{"formula": "V_Si near the interface of Si0.5Ge0.5 grown pseudomorphically on Si(001)", "case": "0.7 Å into Si from interface 1, site bonded to 1 Ge and 3 Si", "xc": "r²SCAN", "remark": "one site in one model; one charge is only metastable; the same calculation in HSE06 missed its lab check", "Fermi level position above the Si0.5Ge0.5 VBM where the stable charge state changes between +2 and +1 [eV]": -0.45}
{"formula": "a Ge dangling bond (backed by two Si and one Ge) near the interface of SiO2 on relaxed Si0.5Ge0.5(001)", "case": "0.5 Å into the Si0.5Ge0.5 from interface 2", "xc": "HISS", "remark": "one site in one model; the same calculation in HSE06 failed its lab check on Si and SiC", "Fermi level position above the Si0.5Ge0.5 VBM where the stable charge state changes between 0 and -1 [eV]": 0.44}